Computed values

Compound	Symmetry	Case	Functional	Remark	Result
reduced-density amorphous InGaZnO4 (ρ = 4.75 g cm⁻³)	-	O atom (bonded to 3 In; 3.29 Å from the defect) at an O vacancy (charge 0; the missing O was bonded to 2 In, 1 Ga and 1 Zn; nearest metals Ga at 2.0 Å, Zn at 2.5 Å, In at 2.6 Å, In at 2.9 Å and Zn at 3.3 Å)	r²SCAN	such values missed their lab check; a learned potential made the glass	¹⁷O quadrupolar coupling constant C_Q 5.58 MHz; quadrupolar asymmetry parameter η_Q 0.80
CoCl2 adsorbed on CoSi2(110) exposing both Co and Si atoms	-	-	detailed balance with unit sticking on optB88-vdW//rev-vdW-DF2	the same calculation in rev-vdW-DF2 missed its lab check on binding energies	base-10 logarithm of the desorption rate constant in s⁻¹ at 200 °C -17.6; base-10 logarithm of the desorption rate constant in s⁻¹ at 300 °C -11.5; base-10 logarithm of the desorption rate constant in s⁻¹ at 400 °C -7.2
the aqueous equilibrium [Pt(H2O)4]²⁺ + C3H3N2⁻ ⇌ [Pt(C3H4N2)(OH)(H2O)2]⁺ + H2O	-	ligand, in any protonation state: imidazole	PBE0-D3(BJ)/SMD//B3LYP-D4 with 12 explicit outer waters	the same calculation in ωB97M-V/SMD missed its lab check; the method's mean absolute error on like measurements is 2.2 log units	decadic logarithm of the complexation constant at 25 °C 26.1
amorphous InZnO_x (In/Zn = 1/2)	-	sample 2, generated by quenching, no defect introduced	LAK ΔSCF on r2SCAN geometries	such values missed their lab check; a learned potential made the glass	mean O 1s − In 3d core-level binding energy difference minus that of crystalline In2O3 0.02 eV; mean O 1s − Zn 2p core-level binding energy difference minus that of crystalline ZnO -0.50 eV
hexagonal Ti	P63/mmc	P_Ti at the unstable stacking fault along the 1/3[-12-10] slip path on (10-10)	r²SCAN	this method probably overstates the magnetism	local magnetic moment on P in the site adjacent to the fault plane 0.03 Bohr magnetons; magnetic moment of the phosphorus atom at a site remote from the fault plane 0.00 Bohr magnetons
biaxially strained (+1.5%) clean Ge(001)-(2×1)	-	reaction SiH2Cl2(g) → SiH2Cl* + Cl* (dissociative adsorption; the two halves go to facing atoms of two dimer rows) at whichever two nearby dimer atoms give the lowest path (bare Ge and bare Ge), 2.64 nm² surface cell	r2SCAN+rVV10	-	transition-state interatomic distance of the Si–Ge bond made in the reaction 2.92 angstrom; transition-state interatomic distance of the Cl–Ge bond made in the reaction 2.58 angstrom; TS bond length of the Si–Cl bond that is cleaved 2.19 angstrom; lower bound on the magnitude of the imaginary frequency at the transition state 49 cm⁻¹
gas-phase reaction RuCpMe(CO)2 → RuCp(CO)2 + Me	-	-	a collision-limit estimate on r2SCAN-D4//PBE0-D3(BJ)	not checked against measurements	upper-bound log10 k(p→∞) at 200 °C, with k in s⁻¹ -5.2; upper-bound log10 k(p→∞) at 300 °C, with k in s⁻¹ -1.0; upper-bound log10 k(p→∞) at 400 °C, with k in s⁻¹ 1.9
surface reaction CH3OH_ads → CH2OH_ads + H_ads on Mo(110) with 6.2 × 10¹⁴ cm⁻² of preadsorbed Br	-	surface cell area 1.12 nm²	optB88-vdW//rev-vdW-DF2	not checked against measurements	reaction energy with each species adsorbed separately 0.11 eV
aniline adsorbed on bare monoclinic HfO2(001)	-	0.95 intact molecules per nm²	r2SCAN+rVV10	the surface is metastable, as it has a lower form	minimum N-Hf distance between adsorbate N and surface Hf 2.37 angstrom; shortest H···O hydrogen-bond distance (adsorbate N-H donor) 2.15 angstrom; maximum change in C–N bond length upon adsorption 0.051 angstrom; maximum change in N–H bond length upon adsorption 0.017 angstrom
zinc-blende ZnSe	-	Si(Zn)	r²SCAN	-	number of unpaired spins in charge state +2 0.0; number of unpaired spins in charge state +1 1; number of unpaired spins in charge state 0 0.0; Si local moment for q = +1 (PAW sphere) 0.20 Bohr magnetons
Al	Fm-3m	Mo-N pair (Mo on Al's site and interstitial N), 108-site supercell, 4.29 Å apart, sharing 1 host neighbour, N beside 4 Al	r²SCAN	-	relaxation volume difference ΔΩ_rel (pair minus sum of isolated defects) 0.4 Å³; maximum displacement d_max of the host atoms 0.16 angstrom; partial charge on molybdenum from Bader analysis -2.16 e; closest Mo-Al contact 2.69 angstrom; off-center displacement of Mo 0.01 angstrom; partial charge on nitrogen from Bader analysis -2.47 e
Si(111) with every top Si atom bearing a single H	-	etch step (*Si)GeI3 + HF(g) → *SiH + GeI3F(g) (HF breaking the last Ge-Si back bond), 1.15 nm² surface cell	RPBE//r2SCAN+rVV10	not checked against measurements	adsorption energy before reaction (negative if bound) -0.05 eV; net reaction energy including product desorption, relative to the separated reactants -0.54 eV; reaction energy with products still adsorbed, relative to the separated reactants -0.33 eV; energy change on desorption of the gaseous product -0.22 eV